At the HSE06 level, an O vacancy with added S near the interface of amorphous Al2O3 on amorphous InGaZnO4 (6.4 Å into the amorphous InGaZnO4 from interface 1) (remark: one site in one model; shallow levels aren't counted; its depth differs with its charge) shows a stable defect charge at EF − EV = 0, with EV that of a-InGaZnO4 of 3 e and a most stable charge state when EF lies at the CBM of a-InGaZnO4 of 0.00 e.
At the HISS level, O vacancy with added S near the amorphous SiO2/amorphous InGaZnO4 interface (model 2) (distance from interface 2 into the amorphous InGaZnO4: 1.3 Å) (remark: one site in one model; shallow levels aren't counted; includes a wider rearrangement of the stack; its depth differs with its charge) shows a stable defect charge at EF − EV = 0, with EV that of a-InGaZnO4 of 4 e and a most stable charge state when EF lies at the CBM of a-InGaZnO4 of 0.00 e.